First-principles data

## RuZrCaO$_{6}$ (space group P-31c)
DFT-r2SCAN results
resistivity times mean free path along worst axis: 84.6 ×10⁻¹⁶ Ω m²
spin polarisation of current: 100 %

## IrO$_{2}$F (space group Cc)
DFT-r2SCAN results
resistivity times mean free path along worst axis: 418 ×10⁻¹⁶ Ω m²

## Bi$_{2}$NiSc$_{4}$ (space group I4/mcm)
DFT-r2SCAN results
resistivity times mean free path along worst axis: 679 ×10⁻¹⁶ Ω m²

## MnCo2Zn2 (space group R-3m)
DFT-r2SCAN results
resistivity times mean free path along worst axis: 13.9 ×10⁻¹⁶ Ω m²
spin polarisation of current: 70 %

## Cu$_{6}$HfY (space group Pmm2)
DFT-r2SCAN results
resistivity times mean free path along worst axis: 18.8 ×10⁻¹⁶ Ω m²

## AuPd$_{2}$Ni$_{3}$Se$_{8}$ (space group R3m)
DFT-r2SCAN results
resistivity times mean free path along worst axis: 25.7 ×10⁻¹⁶ Ω m²
spin polarisation of current: 33 %

## Ba2IrZnN (space group P4/mmm)
r2SCAN+rVV10 results
resistivity times mean free path along worst axis: 18.3 ×10⁻¹⁶ Ω m²

## Nb$_{3}$Y$_{2}$Si$_{4}$ (space group P2$_{1}$/c)
DFT-r2SCAN results
resistivity times mean free path along worst axis: 31.8 ×10⁻¹⁶ Ω m²

## BiInPd (space group Cmcm)
r2SCAN+rVV10 results
resistivity times mean free path along worst axis: 21.6 ×10⁻¹⁶ Ω m²

## Ag$_{2}$SO$_{4}$F (space group C2)
r2SCAN+rVV10 results
resistivity times mean free path along worst axis: 148 ×10⁻¹⁶ Ω m²

## ordered Ba$_{0.5}$Ca$_{0.5}$PdAs (space group P-3m1)
DFT-r2SCAN results
resistivity times mean free path along worst axis: 36.5 ×10⁻¹⁶ Ω m²

## HfSc$_{4}$As$_{5}$ (space group Immm)
DFT-r2SCAN results
resistivity times mean free path along worst axis: 40.6 ×10⁻¹⁶ Ω m²

## PaInNa$_{2}$Te$_{4}$ (space group P2/m)
r2SCAN+rVV10 results
resistivity times mean free path along worst axis: 714 ×10⁻¹⁶ Ω m²

## Be$_{7}$Rh$_{5}$ (space group Immm)
DFT-r2SCAN results
resistivity times mean free path along worst axis: 15.3 ×10⁻¹⁶ Ω m²

## Ag$_{3}$MgLa$_{4}$ (space group Pmmm)
DFT-r2SCAN results
resistivity times mean free path along worst axis: 21.4 ×10⁻¹⁶ Ω m²

## YCeLa$_{2}$N$_{4}$ (space group P2/m)
DFT-r2SCAN results
resistivity times mean free path along worst axis: 25.5 ×10⁻¹⁶ Ω m²